PBEsol predicts that GeO8Ti2Zr (Cm, No. 8) has a cell volume per atom of 11.9 Å^3/atom.